Relaxed structures from a DFT study of one impact of a neutral 25 eV Ar atom on a rearranged form of amorphous Al2O3 with F; incident along the normal, on a line that passes 0.41 Å from Al 1.6 Å below the top and 1.94 Å from O 0.8 Å below the top

They can include metastable forms, forms that only their symmetry keeps from distorting, and reference structures, such as a clean host or a free molecule. Many lattices were held, and may come from another functional. Learned potentials proposed many of the starting structures, and made any amorphous part.

A slab after an impact (72 Al, 16 F, 12 H and 106 O atoms), relaxed in r2SCAN with the first 60 atoms held:
206
Lattice="10.2898 10.699 0 -10.437 10.699 0 0 0 25.4" pbc="T T F"
H 0.559 4.656 2
H 0.485 15.355 2
H -0.83 11.412 2.198
H 9.533 11.412 2.198
H -4.731 10.403 2.731
H 5.632 10.403 2.731
O 0.467 5.129 2.829
O -0.616 10.666 2.761
O 9.748 10.666 2.761
O 0.393 15.828 2.829
H -1.147 6.821 3.071
H -1.221 17.52 3.071
O -5.282 10.394 3.52
O 5.081 10.394 3.52
H -4.587 14.024 3.611
H 5.776 14.024 3.611
O -1.696 6.339 3.703
H -9.363 10.731 3.696
H 1 10.731 3.696
O -1.77 17.038 3.703
O -0.469 2.857 3.856
O -3.055 9.059 3.923
O 7.309 9.059 3.923
O -0.542 13.556 3.856
O -3.043 11.811 4.008
O 7.321 11.811 4.008
O -5.227 13.43 4.013
O 5.137 13.43 4.013
O 2.407 3.369 4.13
Al -0.915 4.684 4.081
Al 1.776 5.05 4.104
O 2.843 6.349 4.106
Al -1.723 10.293 4.097
Al 8.641 10.293 4.097
O 2.334 14.068 4.13
Al -0.988 15.383 4.081
Al 1.702 15.749 4.104
O 2.77 17.048 4.106
O -8.729 11.228 4.281
O 1.634 11.228 4.281
Al 1.059 2.227 4.485
Al 0.985 12.926 4.485
O -2.481 4.029 4.639
Al -4.743 11.76 4.626
Al 5.621 11.76 4.626
O -2.555 14.728 4.639
O -0.754 8.793 4.656
O -0.828 19.492 4.656
Al -1.891 2.212 4.85
Al -4.665 9.097 4.78
Al 5.698 9.097 4.78
Al -1.964 12.911 4.85
Al -2.292 7.673 4.858
Al -2.366 18.371 4.858
O -6.587 9.044 5.201
O 3.776 9.044 5.201
O 0.419 4.942 5.326
Al -6.573 13.875 5.336
Al 3.79 13.875 5.336
O 0.345 15.641 5.326
Al -7.209 7.394 5.421
Al 3.15 7.395 5.421
O -1.018 11.419 5.426
O 9.347 11.421 5.424
Al -7.425 10.637 5.49
Al 2.937 10.637 5.491
O -6.414 12.066 5.485
O 3.948 12.066 5.484
O -3.988 7.601 5.637
O 6.375 7.6 5.631
O -4.434 10.429 5.99
O 5.926 10.43 5.99
Al -3.475 4.11 6.142
Al -0.044 8.289 6.139
Al -3.549 14.807 6.142
Al -0.113 18.985 6.135
O 0.867 2.318 6.237
O 0.788 13.017 6.238
O -5.294 14.834 6.218
O 5.069 14.833 6.22
O 1.606 7.655 6.332
O 1.536 18.354 6.33
O -1.302 7.101 6.415
O -1.374 17.8 6.413
O 2.735 4.137 6.503
O -2.734 13.255 6.546
O 7.631 13.258 6.544
O 2.662 14.832 6.507
Al 0.986 4.012 6.739
O -6.236 6.679 6.697
O 4.126 6.679 6.692
Al 0.911 14.71 6.74
Al 0.267 0.632 6.768
Al 0.188 11.332 6.773
O -8.382 10.673 6.986
O 1.977 10.674 6.988
O -3.114 5.52 7.12
O -3.187 16.22 7.116
O -0.396 9.62 7.219
O -0.462 20.321 7.211
Al -4.487 6.882 7.297
Al 5.874 6.885 7.287
Al 3.975 4.974 7.526
Al 3.903 15.67 7.529
Al -1.475 5.899 7.68
Al -4.408 10.198 7.739
Al 5.949 10.207 7.742
Al -1.549 16.599 7.676
O -0.226 4.592 7.913
O -0.301 15.292 7.911
Al 1.956 7.258 8.036
Al -2.221 12.489 8.05
Al 8.149 12.493 8.043
Al 1.89 17.958 8.033
O -0.442 1.341 8.258
O -4.046 8.438 8.299
O 6.309 8.442 8.285
O -0.521 12.039 8.266
F -6.214 13.924 8.411
F 4.153 13.903 8.416
O 2.468 5.651 8.527
O -3.199 11.176 8.474
O 7.168 11.183 8.467
O 2.394 16.35 8.527
O -5.181 5.739 8.677
O 5.183 5.75 8.671
O 0.285 7.474 8.698
Al -7.785 10.419 8.71
Al 2.571 10.422 8.712
O -5.903 10.606 8.682
O 4.451 10.618 8.684
O 0.22 18.173 8.693
O -7.603 8.556 8.894
O 2.755 8.555 8.895
Al -0.333 9.162 8.88
Al -0.399 19.862 8.869
F -2.085 3.196 9.086
F -2.16 13.896 9.087
O -1.698 5.889 9.493
O -8.093 12.108 9.488
O 2.264 12.115 9.498
O -1.769 16.594 9.488
O -9.497 10.194 9.577
O 0.864 10.193 9.583
Al 0.485 1.205 9.811
Al -0.596 4.356 9.754
Al 0.404 11.901 9.823
Al -0.671 15.06 9.751
Al -6.844 13.265 9.879
Al 3.518 13.271 9.894
Al -3.335 8.448 9.985
Al 7.029 8.457 9.961
O -1.543 8.579 10.028
O -1.621 19.28 9.997
F 0.52 3.011 10.076
F 0.438 13.709 10.08
Al 2.346 5.38 10.296
Al 2.274 16.094 10.296
Al -5.289 5.784 10.434
Al 5.091 5.821 10.423
Al -0.372 7.031 10.41
Al -5.446 10.703 10.444
Al 4.893 10.703 10.45
Al -0.442 17.738 10.404
O 0.626 5.518 10.517
O 0.554 16.22 10.517
O 3.362 4.066 10.691
O -3.873 6.936 10.736
O 6.499 6.954 10.73
Al -7.485 8.319 10.666
Al 2.87 8.309 10.666
O -5.506 12.47 10.741
O 3.332 14.801 10.679
O -3.825 9.995 10.808
O 6.519 10.005 10.752
O 4.82 12.461 10.798
O 3.516 6.663 10.88
O 3.441 17.371 10.884
O -0.91 1.15 11.016
O -0.979 11.838 11.042
Al -2.688 5.544 11.066
F 1.157 7.969 11.138
O -6.694 9.741 11.134
O 3.658 9.729 11.14
Al -2.757 16.252 11.058
F 1.086 18.676 11.13
O -4.214 4.535 11.246
O -4.292 15.25 11.223
O -1.553 4.139 11.306
O -1.63 14.848 11.301
Al 7.866 10.938 11.54
Al -2.494 10.942 11.61
F -1.444 6.68 11.848
F -1.515 17.391 11.838
Al -4.604 13.572 11.866
Al 5.757 13.559 11.89
Al -1.416 2.575 12.059
O -3.132 12.581 12.086
O 7.225 12.557 12.08
Al -1.478 13.288 12.061
F 8.35 9.9 12.729
F -2.032 10.01 12.896
F -5.398 13.763 13.303
F 4.962 13.762 13.322
F -0.598 2.605 13.487
F -0.613 13.361 13.461
